First-principles data

At the PBE0-D3(BJ)//ωB97X-D3(BJ) level, electron-impact polar dissociation of Fe(C6H6) gas to Fe⁻ + C6H6⁺ (remark: not checked against measurements) shows a thermochemical threshold at 0 K of 9.30 eV. At the transition-state theory with Eckart tunneling on PBE0-D3(BJ)//ωB97X-D3(BJ) level, the gas-phase abstraction Co(tmeda)Cl2 + SiH3 → Co(tmeda)Cl + SiH3Cl (tmeda: tetramethylethylenediamine) (remark: not checked against measurements; in ωB97M-V at 300 °C it's limited by collisions, so only an upper bound; overstated, as the saddle lies below the reactants) shows a log10 rate constant (cm3 molecule-1 s-1, 100 °C, high-P limit) of -9.4, a log10 rate constant (cm3 molecule-1 s-1, 200 °C, high-P limit) of -9.4, a log10 rate constant (cm3 molecule-1 s-1, 300 °C, high-P limit) of -9.7 and a log10 rate constant (cm3 molecule-1 s-1, 400 °C, high-P limit) of -10.3. According to HSE06 (partly with r2SCAN force constants) + T-matrix and Boltzmann transport, a substitutional aluminum impurity at the gallium site (Al(Ga)) in monoclinic Ga2O3 (tet. Ga position, uncharged, defect conc. 1E20 cm-3) (remark: the same calculation in r2SCAN missed its lab check) has an average inverse phonon lifetime due to defects at 1.5 THz of 0.19 ns⁻¹, an average inverse phonon lifetime due to defects at 2 THz of 0.73 ns⁻¹, an average inverse phonon lifetime due to defects at 3 THz of 3.2 ns⁻¹, an average inverse phonon lifetime due to defects at 4 THz of 16 ns⁻¹ and an average inverse phonon lifetime due to defects at 6 THz of 48 ns⁻¹. At the scalar-relativistic PBE0 level, a pair of neutral Co and Te atoms in vacuum (lowest-lying state found, classical elastic scattering, repulsive part of the interaction, vs. relative kinetic energy) (remark: not checked against measurements) shows a momentum-transport cross section for collisions at 100 eV of 4.38 Å², a momentum-transport cross section for collisions at 300 eV of 2.79 Å², a momentum-transport cross section for collisions at 1000 eV of 1.51 Å² and a momentum-transport cross section for collisions at 3000 eV of 0.800 Å². According to transition-state theory on optB88-vdW//r2SCAN+rVV10, the reaction [C4H10O3P]H* + Hf(OtBu)4 → [C4H10O3P]Hf(OtBu)3* + tBuOH (Hf(OtBu)4 = tetrakis(tert-butoxo)hafnium) at a full inhibitor layer of butylphosphonic acid (bound by BuPO3H2 → PC4H10O3* + ½ H2; 5.4 per nm²), less one molecule per cell, on bare (110) face of tungsten (10 Pa gas pressure, 1.48 nm² cell) (remark: not checked against measurements; a product has no bond to the surface, and might desorb; the reference layer relaxed to a lower form; with estimated vibrations) has a kB T² d ln k_des/dT for the gaseous product at 250 °C of 1.01 eV and a 250 °C desorption rate constant of the gaseous product, as log10(k/s⁻¹) of 6.7. According to optB88-vdW//rev-vdW-DF2, OH adsorbed on Co(0001) (A = 0.85 nm²) (remark: not checked against measurements) has a mean reaction energy per adsorbate for forming the adlayer from H2O(g) and H2(g), at 1.2 nm⁻² of -0.61 eV, a mean reaction energy per adsorbate for forming the adlayer from H2O(g) and H2(g), at 4.7 nm⁻² of -0.49 eV, a mean reaction energy per adsorbate for forming the adlayer from H2O(g) and H2(g), at 7.1 nm⁻² of -0.44 eV and a mean reaction energy per adsorbate for forming the adlayer from H2O(g) and H2(g), at 9.4 nm⁻² of -0.41 eV. According to hybrid DFT (HSE06), a Zn atom (bonded to 3 O at 1.88 to 2.21 Å and 1 N at 1.98 Å; bonded to the added N; 0.2 Å into the amorphous In3GaZn2O8 from the interface) at an O vacancy with added NH (charge 0; 1.1 Å into the amorphous In3GaZn2O8 from the interface) in a stack of amorphous Al2O3 on an amorphous In3GaZn2O8 substrate (remark: one small model of the interface) has an IAO atomic charge of zinc in the electronic ground state of 1.52 e. At the PBE0-D3(BJ) on r2SCAN+rVV10 geometries level, the reaction P-O + NH3 → P-NH2 + H-O of one molecule with one P-O bond in borophosphosilicate glass with three B and two P to 14 Si (modelled as Si28B6P4O75) (at the bond with the lowest transition state found) (remark: barely checked against measurements; the glass is a bond-switching model; probably about 0.2 eV too low, to judge by coupled cluster on molecules; includes the molecule's move from another atom, where it may react more easily) shows a transition-state energy above the molecule's lowest state beside the bond of 2.01 eV. According to RPBE on rescaled PBEsol geometries, the surface step with line direction [1-11] on the (110) plane of MoSi2 (C11b structure, unreconstructed, one layer high, from the vicinal (2 1 -1) surface with terraces 5.9 Å wide, third lowest-energy edge termination in PBEsol at midway chemical potentials, whose least coordinated atom is Mo with 5 neighbours, with 1 fewer Si atom per period than the crystal and its terraces would have) (remark: the same calculation in r2SCAN+rVV10 missed its lab check) has a step-edge formation energy per repeat (Δμ at the centre of the window between the elemental limits) of 1371 meV, a step energy per unit length at chemical potentials midway between the pure-element limits of 300.7 meV/Å, a step energy per repeat unit under Mo-rich conditions (Δμ_Mo = 0 relative to elemental Mo) of 1022 meV and a step energy per repeat unit under Si-rich conditions (Δμ_Si = 0 relative to elemental Si) of 1721 meV. According to r2SCAN-D4//ωB97X-D3(BJ), gaseous SnCl⁻ (triplet, anion of: tin monochloride) (remark: the singlet is spin-contaminated, so the true gap is probably about twice this) has an electronic energy of the singlet state with respect to the triplet state of 0.20 eV. At the transition-state theory on ωB97M-V//r2SCAN+rVV10 level, the reaction O-[C3H9Si]* + MoO2Cl2 → O-MoOCl2(O[C3H9Si])* at a full inhibitor layer of (dimethylamino)trimethylsilane (bound by SiMe3(NMe2) + H* → SiC3H9* + C2H7N; 3.9 per nm²) on amorphous Ta2O5 film surface with an areal OH density of 4.7/nm² (10 Pa gas pressure, 1.27 nm² cell) (remark: not checked against measurements; one patch of a glass that a learned potential made; the slab has a lower form; with estimated vibrations) shows an Arrhenius activation energy for reaction from the adsorbed state (400 °C) of 2.22 eV, a log k (base 10, k in s⁻¹) for the surface reaction from the adsorbed state at 400 °C of -5.8, a log10 of the rate constant of the reverse reaction in s⁻¹ at 400 °C of 1.5 and a base-10 logarithm of the per-site forward rate in s⁻¹ at 400 °C, assuming no reverse reaction of -15.9. At the DD-PBE0 on HSE06 geometries level, a substitutional fluorine impurity at the oxygen site (F(O)) in monoclinic O2Zr (#14) (charge 0, spin 1/2, on the O site with 3 Zr at a mean 2.09 Å, about C1 symmetry, nucleus: Zr with 7 O at 2.03 to 2.29 Å, 3.95 Å from the atom with the most spin) (remark: hardly checked against measurements for such a metal; the orbital term is left out, and may be large; the isotropic part lacks core polarization) shows a ⁹¹Zr dipolar hyperfine term T (A∥ = a_iso + 2T) of 0.86 MHz. At the r2SCAN+rVV10 level, the band of the Hf-O stretch of OH bonded to Hf (mixed with the torsion of OH bonded to Hf; 2 modes per cell) at the reacting site before the step O-H* + HfI4 → O-HfI3* + HI on hydroxylated m-HfO2(-111) with 2.3 terminal and 2.3 bridging OH groups per nm² (simulation cell of 1.3 nm²) (remark: not checked against measurements; less sure, as it couples to atoms that were held) shows an out-of-plane IR intensity per cell of 100 km/mol. At the DD-RSH-CAM level, a substitutional antimony impurity at the gallium site (Sb(Ga)) in Al7GaN8 (#8) (ordered alloy) shows a r_min(Sb–N), charge state q = -2 of 2.12 Å and an off-center distance of the Sb dopant, charge state -2 of 0.41 Å. According to hybrid DFT (HSE06), a regular Si-Si bond near the SiO2/Si(001) interface (model 2) (Si side of interface 1, 1.9 Å in, 2×O + 2×Si bonding) (remark: one site in one model) has a total spin magnetization in charge state 0 of 0.00 Bohr magnetons and a smallest Si-Si interatomic distance across the vacant site (charge state 0) of 2.44 Å. According to LAK on r2SCAN geometries, an O atom (neighbours Zn at 2.00 Å (which has 3 O), In at 2.19 Å (6 O), In at 2.30 Å (5 O), In at 2.41 Å (5 O); 2.95 Å from the defect) at an O vacancy (charge +1; the missing O was bonded to 1 In and 2 Zn; nearest metals Zn at 2.1 Å, Zn at 2.2 Å, In at 2.2 Å, Zn at 3.5 Å and In at 5.0 Å) in InGaZnO4 (amorphous, low density, 5.24 g/cm³) (remark: a learned potential made the glass; this form is never the stable one in HSE06) has a spin-up minus spin-down s-electron count in the atomic PAW sphere of 0.013 electrons and a l = 1 projected spin population in the atom's PAW augmentation sphere of 0.070 electrons. According to r2SCAN on HSE06 geometries, a substitutional selenium impurity at the oxygen site (Se(O)) in wurtzite OZn (#186) (charge +1, spin 1/2, about C1 symmetry, nucleus: O with 4 Zn at 1.93 to 2.02 Å, 3.21 Å from the atom with the most spin) (remark: in a test radical the isotropic part was over 25% off the all-electron value) has an a_iso(¹⁷O) of -15.0 MHz and a ¹⁷O anisotropic hfi parameter (A∥ − a)/2 of -13.1 MHz. At the r2SCAN+rVV10 level, Mg and Ti co-doped wurtzite AlN (8.33% and 8.33% of cation sites, respectively) ((0001) film, equibiaxial strain -3%, one SQS realization, cell contents Al40Mg4Ti4N48) (remark: not checked against measurements) shows a basal-plane static dielectric constant at fixed strain of 8.17 and a static dielectric constant parallel to c at constant strain, ε∥^S of 10.03. At the rev-vdW-DF2//r2SCAN+rVV10 level, (tert-butyl)phosphine adsorbed on bare Si(100), with buckled dimers (p(2×2)) (1.18 nm² cell) (remark: this method missed its lab check on desorption) shows a molecular adsorption energy (negative if bound) of -1.61 eV. According to r2SCAN on r2SCAN+rVV10 geometries, a surface N atom (bonded to H and Si, and to Hf of the adsorbate; 0.4 Å below the adsorbate-free surface's top heavy atom) beside the adsorbed product of the step N-H* + HfCl4 → N-HfCl3* + HCl on α-cristobalite SiO2(101) with 4.9 NH2 per nm² (coverage 0.61 per nm²) (remark: one of several forms of this termination; the surface is metastable, as it has a lower form; the product may have lower forms) has a ground-state partial charge on N from Bader analysis of -1.76 e and a final-state partial charge on N from Bader analysis, including the charge of the core hole of -1.43 e. According to LC-ωPBE-D3(BJ)/SMD//B3LYP-D4, the aqueous cleavage of the Si-N bond of SiF3-N(SiH3)2 (a cluster model of silicon nitride) by NH2OH (by its O) (3 further explicit waters, etchant at 1 mol/L, associative path) (remark: this method missed its lab check) has a Gibbs free energy of the third intermediate (adduct) relative to the separated reactants at 25 °C of 14.3 kJ mol⁻¹, a fourth transition-state free energy with respect to infinitely separated reactants (silicon–nitrogen bond cleavage, 25 °C) of 27.0 kJ mol⁻¹ and a ΔGPC relative to isolated reactants (T = 25 °C) of -39.0 kJ mol⁻¹. According to DFT (r2SCAN), Si substituting for Al at the coincidence interface of NiAl(110) with O-terminated α-quartz SiO2(0001) (substituting for Al 1.4 Å from the interface plane, one solute atom per 1.74 nm², matched at 15:8 surface cells, rotated by 30°, SiO2 strained by 2.9% and 0.8%) (remark: not checked against measurements; an idealized interface, with no sites tried inside the SiO2; the partner has distorted) has a segregation energy relative to a substitutional site in bulk NiAl (negative = favorable segregation) of -0.54 eV. According to PBEsol ΔSCF on r2SCAN+rVV10 geometries, a Nb atom (bonded to 5 F) of gaseous niobium pentafluoride (NbF5) (molecule in isolation) (remark: its lab check passed, but lacked some of these elements; less sure for a transition metal in a compound) has a Nb 3d5/2 binding energy shift relative to Nb bonded to 5 Cl in gas-phase NbCl5 of 2.37 eV. According to LAK ΔSCF on r2SCAN geometries, a Zn atom (neighbours O at 1.96, 2.00 and 2.00 Å; H at 1.64 Å; nearest metal Zn at 2.89 Å; 1.64 Å from the defect) at an O vacancy holding two H (charge 0; as two H on metals; the missing O was bonded to 1 Ga and 3 Zn; nearest metals Zn at 1.7 Å, Zn at 1.9 Å, Zn at 1.9 Å, Ga at 2.4 Å and In at 3.5 Å) in non-crystalline In–Ga–Zn oxide with [In]:[Ga]:[Zn] = 1:2:1 (remark: not checked against measurements; a learned potential made the glass; includes a lasting rearrangement of the glass) has a ΔBE(Zn 2p) relative to the Zn mean in the defect-free film of 0.50 eV.